Simulation summary

With rev-vdW-DF2//r2SCAN+rVV10, we obtain for tetrakis(dimethylamido)hafnium adsorbed on a full inhibitor layer of butyl(dimethylamino)dimethylsilane (bound by SiMe2(nBu)(NMe2) → SiC8H20N* + ½ H2; 1.3 per nm²), less one molecule per cell, on Cu(111) (clean surface) (slab cell with a surface area of 1.48 nm²) (remark: not checked against measurements) a molecular adsorption energy (negative if bound) of -1.07 eV.

Calculations on one Ar atom in Nb₂O₅ (amorphous) (lowest-energy site in one cell, centered 2.61 Å from the nearest atom of the pristine glass, shortest contact Ar–O 2.77 Å) with r2SCAN+rVV10 (remark: not checked against measurements; a learned potential made the glass) yield a solution energy (from the free gas, negative if bound) of 0.22 eV and a zero-point correction to the solution energy of 0.03 eV.

Calculations on SiBr₂I adsorbed on the Si-terminated Mo₅Si₃(110) surface with rev-vdW-DF2 (remark: this method missed its lab check) yield a formation energy (against HBr(g), SiH4(g), HI(g) and H2(g)) of -3.80 eV.

Calculations on an O atom (bonded to 1 In, 1 Ga and 2 Zn at 1.88 to 2.21 Å) in low-density a-InGaZnO₄ (ρ = 5.53 g/cm³) (quenched structure 5, no defects) with r2SCAN with semicore states (remark: such values missed their lab check; a learned potential made the glass) yield a quadrupole coupling C_Q of ¹⁷O of -1.66 MHz.

Calculations on WCl5 adsorbed on fluorinated monoclinic HfO2(-111), with 18.3 F per nm² (coverage 0.76 per nm², intact) with ωB97M-V//r2SCAN+rVV10 (remark: not checked against measurements; the surface is metastable, as it has a lower form; a bond of the surface opens) yield an adsorption energy (negative if bound) of -1.37 eV.

With RPA+rSE@PBEsol//r2SCAN+rVV10, we obtain for HF adsorbate on dimerized Si₀.₅Ge₀.₅(100), 2×1 reconstruction, every dimer atom carrying exactly one Cl (molecularly adsorbed at 0.82 per nm²) (remark: not checked against measurements; probably bound too strongly, as single excitations are large; one random arrangement of the alloy) an adsorption energy (negative if bound) of -0.39 eV.

With ωB97M-V//ωB97X-D3(BJ), we obtain for the gas-phase dissociative ionization e⁻ + Ir(hfac) → Ir + hfac⁺ (rearranged) + 2 e⁻ (hfac: hexafluoroacetylacetonato) (remark: not checked against measurements; includes a large, rough spin-orbit shift) a thermochemical threshold energy at 0 K of 13.33 eV.

Calculations on gaseous RhFCl⁻ (triplet, anion of: chlorofluororhodium) with ωB97M-V//ωB97X-D3(BJ) (remark: the singlet is spin-contaminated, so the true gap is probably about twice this) yield an electronic energy of the singlet relative to the triplet of 0.40 eV.

Calculations on the band of the Si-Si stretch of SiH bonded to Ge and two Si (mixed with the motion of the slab's own bonds; one mode per cell) at the reacting site after the step SiH2* → SiH* + H* (bridging neighbouring atoms of two dimers in one row (Si and Ge)) on otherwise bare Si(001)-2×1 (A_cell = 2.4 nm²) with r2SCAN+rVV10 (remark: not checked against measurements; this method's intensities are noisy on Si and Ge, and weak ones by twofold or more; the product may have lower forms) yield an infrared intensity (per cell, field normal to the surface) of 0.0 km/mol.

Calculations on the reaction toluidine → C7H8N* + H* (by N-H scission, opening one of the surface's Si-O bonds; toluidine = p-toluidine) on methylated a-SiO₂ slab modeling SiOCH, bearing 2.8 Si-CH₃ groups and 1.4 OH groups per nm² (slab cell with a surface area of 1.45 nm²) with r2SCAN+rVV10 (remark: one patch of a glass that a learned potential made; the slab may have a lower form) yield a Bader charge of the reacting Si atom at the transition state of 3.32 e, a Bader charge of the reacting O atom at the transition state of -1.55 e, a Bader charge of the reacting N atom at the transition state of -1.48 e and a Bader charge of the reacting H atom at the transition state of 0.58 e.

With PBEsol (partly with r2SCAN force constants) + T-matrix, we obtain for Fe substituting for Si in zinc blende carborundum (net charge: -1, number of unpaired electrons: 5) (remark: not checked against measurements; the defect's scattering is probably a little low; a weak resonance can come from the cell's size; leaves out scattering by the defect's spin or reorientation) a resonant phonon-scattering frequency of 6.0 THz.

Calculations on an interstitial O2 molecule in amorphous In-Zn oxide (In:Zn = 1:3) (at a site beside a void where it rests at charge 0 as a triplet O2 molecule, with O bonded to no metal, and O bonded to Zn at 2.47 Å) with DD-PBE0 (remark: a learned potential made the glass; not checked against measurements, and a related check on crystals missed; one site in one model; includes a lasting rearrangement of the glass) yield a transition level below conduction band (0/-2) of 0.66 eV and a transition level below conduction band (-1/-2) of 0.50 eV.

With rev-vdW-DF2, we obtain for CH₃ on Rh(111) in the presence of preadsorbed acac (1.3 ligands/nm²) (1.57 nm² cell, acac: acetylacetonate) a net Bader charge on the adsorbate of -0.19 e, a work function change on adsorption of -0.14 eV and a highest harmonic wavenumber of the adsorbate of 2773 cm-1.

Calculations on Mn_Ir at the Σ3 (111)[1-10] STGB in CsCl-type IrAl (A = 0.62 nm² per solute) with PBEsol (remark: not checked against measurements; a lower, rearranged form isn't counted; the fracture surfaces are metastable) yield a Rice-Wang change in the work of separation per solute atom (negative if embrittling) (solute at its most stable site on either fracture surface) of -1.12 eV.

With ωB97M(2)//PBE0-D3(BJ), we obtain for the gas-phase reaction IrCp(CO)(thf) → IrCp(thf) + CO (thf: tetrahydrofuran) (remark: not checked against measurements) a bond dissociation enthalpy at 298 K of 287.0 kJ/mol.

Calculations on the reaction H* + H* → H2(g) (recombinative desorption) at two bonded surface atoms (Al-H and N-H) on otherwise clean GaN(10-10) (1.32 nm² cell) with r2SCAN+rVV10 (remark: this method missed its lab check on barriers) yield an activation barrier of 1.90 eV and a reverse barrier (from the adsorbed products) of 0.44 eV.

Calculations on the reaction N(g) → N(surface) on clean Ru(0001) surface after uptake of 11.9 N atoms/nm² (A = 0.76 nm² per surface cell) with rev-vdW-DF2//r2SCAN+rVV10 (remark: r2SCAN+rVV10 missed its lab check; a rebuilt layer, which a real surface needn't reach) yield a mean reaction energy (from zero up to this coverage) of -5.45 eV.

With transition-state theory on ωB97M-V//r2SCAN+rVV10, we obtain for the reaction N-H* + SnCl4 → N-SnCl3* + HCl on amorphous Si2N2O with 1.7 NH2, 3.4 OH and 3.4 NH per nm² (1.18 nm² cell, gas at 10 Pa) (remark: r2SCAN+rVV10 missed its lab check on sticking probabilities; a higher saddle may lie on the way; an upper limit; its edge-sharing tetrahedra may be unusually reactive; one patch of a glass that a learned potential made; the slab has a lower form) a Arrhenius activation energy of the reaction from the adsorbed state (250 °C) of 0.87 eV, a log10 of the rate constant of the reaction from the adsorbed state in s⁻¹ (250 °C) of 4.7 and a log10 of the reaction probability per collision (250 °C) of -2.2.

Calculations on the reaction N-H* + SiMe3(NEt2) → N-SiMe3* + HNEt2 (first ligand exchange) on β-phase Si₃N₄(0001) with surface group densities of 6.0 nm⁻² (NH₂) and 6.0 nm⁻² (NH) (lateral cell area of 1.50 nm²) with ωB97M-V//r2SCAN+rVV10 (remark: r2SCAN+rVV10 missed its lab check on barriers; a higher saddle may lie on the way; the by-product is still bonded) yield a reverse barrier (from the adsorbed products) of 0.18 eV.

Calculations on a surface O atom (bonded to Ir, and to Mo of the adsorbate; 0.8 Å above the adsorbate-free surface's top heavy atom) beside intact adsorbed MoO2Cl2 on O-covered Ir(111) (0.25 ML, fcc sites, 2×2) (0.98 nm⁻² coverage) with r2SCAN on r2SCAN+rVV10 geometries (remark: a bond of the surface opens) yield a Bader charge of O (ground state) of -0.88 e and a Bader charge of O (with the core hole, counting its charge) of -0.65 e.

With B2GP-PLYP-D3(BJ)//ωB97X-D3(BJ), we obtain for the reaction Ru(CO)₃(OH₂)(g) + e⁻ → Ru(CO)₂(OH₂)(g) + CO⁺(g) + 2e⁻ (remark: not checked against measurements) a thermochemical threshold energy at 0 K of 15.66 eV.

Calculations on ion-pair production in the gas phase (e + AsH₂(SH) → AsH₂⁺ + SH⁻ + e) with CCSD(T)//ωB97X-D3(BJ) (remark: not checked against measurements) yield a thermochemical threshold energy at 0 K of 9.60 eV.

Calculations on one Ga atom on free-standing monolayer 1T-TiS2 with one S vacancy in the upper face (where it lands from below) with r2SCAN+rVV10 yield a Bader charge of Ga of 0.69 e, a Hirshfeld moment of Ga of 0.00 μB, a net spin moment of 3 μB and a shortest Ga-S distance of 2.63 Å.

Calculations on the dissociation of MoSCl₃⁻ into MoSCl₂ and Cl⁻ in the gas phase with ωB97M-V//ωB97X-D3(BJ) (remark: not checked against measurements) yield a dissociation energy at 0 K of 2.96 eV.

With ωB97M-V//ωB97X-D3(BJ), we obtain for OH neutral loss (Nb(OH)₃⁻ → Nb(OH)₂⁻, gas phase) (remark: not checked against measurements) a dissociation energy at 0 K of 4.38 eV.

Calculations on the gas-phase reaction Al(C2H5)2Br → AlH(C2H5)Br + C2H4 with optB88-vdW//PBE0-D3(BJ) (remark: the same calculation in ωB97M-V missed its lab check) yield a reaction enthalpy at 298 K of 114.9 kJ/mol.

With r2SCAN-D4//ωB97X-D3(BJ), we obtain for an intermediate of the gas-phase silylation Pt(CH3)2(cod) + Si2H6 → Pt(SiH3)(CH3)(cod) + SiH3CH3 (singlet, whose only reacting bonds are the old Pt-C and the new Pt-Si; cod: 1,5-cyclooctadiene) (remark: not checked against measurements) an enthalpy at 298 K relative to the separated reactants of -27.8 kJ/mol.

Calculations on chlorine substituting for oxygen in amorphous indium gallium oxide with In:Ga = 1:2 (O site originally coordinated by two Ga (1.84, 1.88 Å) and one In (2.17 Å), Fermi level at the CBM, referenced to ½Cl₂ and ½O₂) with HSE06 (remark: a learned potential made the glass; not checked against measurements; one site in one model; includes a lasting rearrangement of the glass) yield a formation energy (charge -1) of 3.51 eV.

With BEEF-vdW on rescaled rev-vdW-DF2 geometries, we obtain for carbon substituted for one ruthenium atom 0.2 Å beneath the CsCl-type RuSi(110) surface terminated by both ruthenium and silicon (structural relaxation displaces carbon from the site) (remark: the same calculation in rev-vdW-DF2 missed its lab check on pure metals) a substitution energy (C taken from gaseous CH4 minus 2 H2, Ru returned to solid Ru) of 3.85 eV and a segregation energy (from the like site 4.2 Å deep, negative if this site is favored) of -1.43 eV.

Calculations on single Pb atom on freestanding pristine monolayer MoS₂ in the 1H phase (adsorbed state, relaxed) with r2SCAN+rVV10 (remark: this method missed its lab check) yield a distance from the sheet's mid-plane of 4.18 Å.

With ωB97M-V//PBE0-D3(BJ), we obtain for the gas-phase reaction Zr(NMe2)3(OEt) → ZrH(NMe2)3 + MeCHO (remark: not checked against measurements; the saddle lies below the separated products) an activation enthalpy at 298 K (one step) of 202.7 kJ/mol, a Gibbs energy of activation at 298 K and 1 bar (one step) of 207 kJ/mol, a Gibbs energy of activation at 500 K and 1 bar (one step) of 209 kJ/mol and a Gibbs energy of activation at 700 K and 1 bar (one step) of 210 kJ/mol.

Calculations on the conversion 2 ZnCl₂ (solid) → Zn₂Cl₄ (gas) (framework structure, space group Pna21, 4 formula units per primitive cell) with rev-vdW-DF2 (remark: this method missed its lab check on differences between like compounds; this functional's sublimation energies depend on the pseudopotentials) yield a static sublimation energy (no vibrations) of 188.9 kJ/mol and a sublimation enthalpy at 298 K of 184.0 kJ/mol.